First-principles data

cobalt aluminum germanide Co2AlGe2 (space group P-3m1), (0001)-oriented surface, 4.7-Å-thick slab; PBEsol+DMFT; largest long-lived d-shell local moment in the paramagnetic state 0.166 Bohr magnetons; maximum instantaneous local moment of a d shell 1.385 Bohr magnetons; mass enhancement m*/m 1.337
Y3Co2Zn intermetallic (space group P4/mmm), (110)-oriented surface, 4.7-Å-thick slab; PBEsol+DMFT; largest long-lived d-shell local moment in the paramagnetic state 0.315 Bohr magnetons; maximum instantaneous local moment of a d shell 1.447 Bohr magnetons; mass enhancement m*/m 1.297
magnesium molybdenum indium oxide Mg2MoInO6 (space group R3); PBEsol+DMFT; largest long-lived d-shell local moment in the paramagnetic state 0.835 Bohr magnetons; maximum instantaneous local moment of a d shell 1.629 Bohr magnetons
magnesium vanadium oxide Mg3VO4 (space group P2/c), neutral vanadium-on-magnesium antisite (site 2 of 3), supercell size: 32 atoms; PBEsol+DMFT; largest long-lived d-shell local moment in the paramagnetic state 2.902 Bohr magnetons; maximum instantaneous local moment of a d shell 2.981 Bohr magnetons
MnRh2Ga intermetallic (space group Fm-3m), nickel atom occupying a manganese lattice site (NiMn), with 12.5% nickel; PBEsol+DMFT; largest long-lived d-shell local moment in the paramagnetic state 3.920 Bohr magnetons; maximum instantaneous local moment of a d shell 4.033 Bohr magnetons
CrPd14Ga (space group P4/mmm), neutral Pd vacancy (site 2 of 5), 32-atom cell; PBEsol+DMFT; largest long-lived d-shell local moment in the paramagnetic state 4.333 Bohr magnetons; maximum instantaneous local moment of a d shell 4.421 Bohr magnetons
Fe5Si3 (space group P63/mcm); PBEsol+DMFT; largest long-lived d-shell local moment in the paramagnetic state 1.068 Bohr magnetons; maximum instantaneous local moment of a d shell 1.992 Bohr magnetons
MnAl intermetallic (space group P4/mmm), nickel atom occupying a manganese lattice site (NiMn), with 12.5% nickel; PBEsol+DMFT; largest long-lived d-shell local moment in the paramagnetic state 2.524 Bohr magnetons; maximum instantaneous local moment of a d shell 2.906 Bohr magnetons
MnAgCuAl (space group F-43m); PBEsol+DMFT; largest long-lived d-shell local moment in the paramagnetic state 3.492 Bohr magnetons; maximum instantaneous local moment of a d shell 3.629 Bohr magnetons
Ta3NbCo12 (space group Cmmm); PBEsol+DMFT; largest long-lived d-shell local moment in the paramagnetic state 0.223 Bohr magnetons; maximum instantaneous local moment of a d shell 1.724 Bohr magnetons
thortveitite-type In2Ge2O7 (space group C2/m), Mo substituting for In, 1 in 6; PBEsol+DMFT; largest long-lived d-shell local moment in the paramagnetic state 2.791 Bohr magnetons; maximum instantaneous local moment of a d shell 2.949 Bohr magnetons
CrMn2Al intermetallic (space group P4/mmm), gallium atom occupying an aluminum lattice site (GaAl), with 12.5% gallium; PBEsol+DMFT; largest long-lived d-shell local moment in the paramagnetic state 3.011 Bohr magnetons; maximum instantaneous local moment of a d shell 3.359 Bohr magnetons
CrAsTe (space group P213), (001) surface, 6.3 Å film; PBEsol+DMFT; largest long-lived d-shell local moment in the paramagnetic state 3.202 Bohr magnetons; maximum instantaneous local moment of a d shell 3.462 Bohr magnetons
NiAg3Al (space group Cm); PBEsol+DMFT; largest long-lived d-shell local moment in the paramagnetic state 0.517 Bohr magnetons; maximum instantaneous local moment of a d shell 1.024 Bohr magnetons; mass enhancement m*/m 2.540
Co6Zn2C (space group P4/mmm); PBEsol+DMFT; largest long-lived d-shell local moment in the paramagnetic state 0.897 Bohr magnetons; maximum instantaneous local moment of a d shell 1.601 Bohr magnetons; mass enhancement m*/m 2.247
Sr3Mn2FeO9 (space group P3m1); PBEsol+DMFT; largest long-lived d-shell local moment in the paramagnetic state 3.536 Bohr magnetons; maximum instantaneous local moment of a d shell 3.719 Bohr magnetons